Crystal & Case & Theory & Remark & Initial-state In 1s binding-energy shift (relative to its element's mean in the defect-free film) [eV] & Initial-state In 1s binding-energy shift (relative to the same atom without the defect) [eV] \\
\hline
low-density amorphous InGaZnO4 (4.75 g/cm³) & In atom (bonded to 3 O and 1 H; to 4 O without the defect; 1.87 Å from the defect) at an O vacancy holding one H (charge +1; as H on metal; the missing O was bonded to 2 In and 1 Ga; nearest metals Ga at 1.9 Å, In at 2.4 Å, In at 2.9 Å, Zn at 3.3 Å and Zn at 4.0 Å) & DFT-r2SCAN & not checked against measurements; a learned potential made the glass; without the cell's charged background, about 0.2 eV higher per unit of positive charge; with the core hole its sign may differ & 0.83 & 0.47 \\